* BaCaAu2Sb2 (space group P-3m1): DFT-LDA (remark: without LO-TO splitting) highest zone-center phonon frequency 206 cm⁻¹
* tetragonal SnAgSb (space group P4/nmm): DFT (PBEsol) (remark: without LO-TO splitting) highest zone-center phonon frequency 114 cm⁻¹
* cubic Ag<sub>4</sub>Si (space group Im-3m): DFT (PBEsol) (remark: without LO-TO splitting) highest zone-center phonon frequency 326 cm⁻¹
* L10 VIr (space group P4/mmm): HSE06 hybrid DFT (remark: without LO-TO splitting) highest zone-center phonon frequency 257 cm⁻¹